Computed values

According to r²SCAN+rVV10, Be4F6O (space group R3) has a crystal density of 2.79 g/cm3, an energy above the lowest-energy combination of other phases of 53 meV/atom and a cohesive energy of 5.54 eV/atom.
According to DFT (r2SCAN), AgInSeTe (space group I2_12_12_1) has a volume of 31.0 Å³ per atom.
According to DFT (r2SCAN), La4Fe3O12 (space group P-1) has a volume of 12.5 Å³ per atom.
At the DFT (r2SCAN) level, niobium selenide (Nb5Se4) (space group I4/m) shows a G-modulus of 55 GPa and a Young's modulus of 142 GPa.
At the DFT (r2SCAN) level, ZrVB4 (space group Cmmm) shows an E_f of -0.83 eV/atom.
At the r²SCAN+rVV10 level, FrRa2SbBr2 (space group P-3m1) shows a volume of 46.9 Å³ per atom.
At the hybrid DFT (HSE06) level, 3C-carborundum (space group F-43m) shows a calculated smallest direct gap of 5.73 eV. In the lab, it shows a smallest direct gap of 5.8 eV (3C, X5v-X1c critical point transition, assigned with band calculation, reflectivity).
According to r²SCAN+U+rVV10, RbCoCl4 (space group C2/c) has a net magnetization of 0.33 Bohr magnetons per atom.